Simulation summary

Formula & Case & Method & Remark & Ga 2p XPS BE shift variability between sites where the probed atom is Ga (1 SD, n = 6) [eV] \\
\hline
low-density amorphous structure of InGaZnO$_4$ at 4.75 grams per cubic centimetre & nearest metal to an H on metal at an O vacancy holding two H (charge +2) & HSE06 ΔSCF on r2SCAN geometries & not checked against measurements; a learned potential made the glass & 0.46 \\